Crystal	Symmetry	Case	Theory	Remark	Result
cubic double perovskite strontium aluminum tantalate	-	substitutional Bi on the Ta site, 1 in 4	DFT-PBEsol	-	cell length a 7.806 Å; mean distance between the dopant and its 6 nearest neighbours 2.069 Å; ΔV/V (per-atom volumes) 1.416 %
As1 Ge1 Ni1 Zr1(100) surface	P4/nmm	7.4 Å film	DFT-HSE06	-	theoretical bandgap 0.0 eV
F6 Pd1 Sn1	P-31c	substitutional Bi on the Pd site, 25% Bi	DFT-r2SCAN	-	cell length a 5.224 Å; c-axis lattice parameter 10.00 Å; mean distance between the dopant and its 6 nearest neighbours 2.276 Å; ΔV/V (per-atom volumes) 6.267 %
ordered W0.75Mo0.25N	Pmn21	-	DFT-PBEsol	-	density of states N(E) averaged over approximately E_F ± 0.4 eV 0.523 states/eV per atom
clinopyroxene manganese metagermanate	-	-	DFT-r2SCAN	not the ground state	magnetization M 1.0 μB/atom
ordered AgSbSe2.5S0.5	Cm	-	DFT-HSE06	-	density of states N(E) averaged over approximately E_F ± 0.4 eV 0.354 states/eV per atom
C4 N3 O1 Ti8	R-3m	neutral Ti monovacancy (next to 3 C and 3 N), 32-atom cell, from the pure elements	DFT-HSE06	doubtful: it includes the strain energy of another functional's geometry	E_form 6.2 eV
Al5 Hf1 Ni1	P4/mmm	neutral Ni monovacancy, 28-atom cell, from the pure elements	vdW-DF2	doubtful: it includes the strain energy of another functional's geometry	E_form 1.7 eV
Al1 Pd2 Pt1(101) surface	I4/mcm	11.1 Å film	DFT-r2SCAN	-	mean nearest-neighbour distance 2.537 Å; film thickness (nucleus to nucleus) 9.278 Å; shortest interatomic distance 2.500 Å
ordered SrZn0.25Hg0.75O2	R-3m	-	MACE-MPA-0+D3(BJ) (machine-learned potential)	-	elastic stiffness c44 4.02 GPa; highest Γ-point phonon frequency of the simulation cell 704.7 1/cm; energy of mixing ΔE_mix (reference states: SrZnO2 and SrHgO2, both in space group R-3m) -0.415 meV atom⁻¹; Poisson's ratio from the Hill-averaged bulk and shear moduli 0.389
In3 Se4	Fd-3m	-	DFT (LDA)	-	atomic volume 27 Å³/atom
In1 Ta3	-	thin (110)-oriented layer, about 7 Å thick, with Cd for the outermost In	mBEEF	-	density of states N(E) averaged over approximately E_F ± 0.2 eV 0.994 states/eV per atom